Simulation summary

Compound; Symmetry; Case; Method; Remark; Result
Al(C2H5)2(2,4-pentanedionate) on RhAl(110) with Al/Rh termination; -; acac: acetylacetonate; rev-vdW-DF2; -; "intramolecular C–H bond length of the adsorbed species 1.15 angstrom; longest Al–O bond in the adsorbed species 1.87 angstrom; longest C–O bond in the adsorbed species 1.46 angstrom"
a-InGaZnO (In:Ga:Zn = 2:1:1); -; "Ga atom (bonded to 4 O; 3.76 Å from the defect) at interstitial H (charge -1; as H on metal; nearest metals Zn at 1.6 Å, In at 1.8 Å, In at 3.2 Å, In at 3.4 Å and Ga at 3.5 Å)"; HSE06 on r2SCAN geometries; "such values missed their lab check; a learned potential made the glass; usually not the lowest form at this charge; includes a lasting rearrangement of the glass"; ⁷¹Ga QCC (C_Q) -8.5 MHz
reaction Ni(iPr-dad)* → Ni(CH3CH(CH3)NCHCHNC(CH3)CH3)* + H* on Al/Ni-terminated NiAl(110); -; iPr-dad: 1,4-diisopropyl-1,4-diazabutadiene; rev-vdW-DF2; this method missed its lab check; activation barrier relative to the adsorbed reactant 0.81 eV
clean W(110) vs. a-Si3N4 bearing 4.3 NH2/nm² and 4.3 NH/nm²; -; "initial uptake of HfCl4 after the inhibitor 1,3-dimethylimidazol-2-ylidene (100 Pa; a layer with a one-molecule gap in each cell wherever it stays), precursor pressure of 10 Pa"; transition-state theory on rev-vdW-DF2//r2SCAN+rVV10 (no better than guessing on published processes); "this method missed its lab check on sticking probabilities; first steps on ideal surfaces, not a film's selectivity; one patch of a glass that a learned potential made; the slab has a lower form; this approach missed its lab check on selectivity; uptake on Si3N4 may be too high; uptake on W(110) may be too high"; "log10 of the W(110)/Si3N4 uptake rate ratio at 150 °C 0.0; log10 of the W(110)/Si3N4 uptake rate ratio at 250 °C 0.0; log10 of the W(110)/Si3N4 uptake rate ratio at 350 °C -0.7"
CoSi2; Fm-3m; free-standing 0.71 nm thick (100) film, 5 atomic layers, both faces Si-terminated, with 7.1 N atoms/nm² adsorbed in an ordered layer on the top face; RPBE on rescaled r2SCAN geometries; this method missed its lab check on elements' work functions; WF (avg. of top and bottom faces) 4.80 eV
(O2)_i in a-GaZnO (Ga:Zn = 1:1); -; at the edge of a void, where it stays an S = 1 O2 molecule at net charge 0, neither O attached to a metal atom; DD-PBE0; "a learned potential made the glass; not checked against measurements, and a related check on crystals missed; one site in one model; includes a lasting rearrangement of the glass"; "transition level ε(0/−2) measured down from the CBM 1.58 eV; transition level ε(−1/−2) measured down from the CBM 1.98 eV"
sinoite (Si2N2O); -; H in an interstitial position paired with a P-on-Si substitution (H_i–P_Si), charge -1, spin 1/2, about C1 symmetry, nucleus: Si with 3 N at 1.64 to 1.75 Å and 1 O at 1.65 Å, 4.1 Å from the atom with the most spin; HSE06; "this charge is never the stable one; the isotropic part lacks core polarization"; "²⁹Si isotropic hf coupling (Axx + Ayy + Azz)/3 -8.22 MHz; axial component b of the ²⁹Si hyperfine tensor (A∥ = a + 2b) -1.15 MHz"
amorphous Si3N4 with 4.3 NH2 and 4.3 NH per nm²; -; reaction N-H* + Ru(C6H6)(chd) → N-Ru(chd)(C6H6·H)* (Ru(C6H6)(chd) = (benzene)(1,3-cyclohexadiene)ruthenium), 1.16 nm² cell; r2SCAN+rVV10; "this method missed its lab check on barriers; a lower path may exist; its edge-sharing tetrahedra may be unusually reactive; one patch of a glass that a learned potential made; the slab has a lower form"; "activation energy from the adsorbed state 1.92 eV; apparent activation energy relative to the separated reactants 1.01 eV"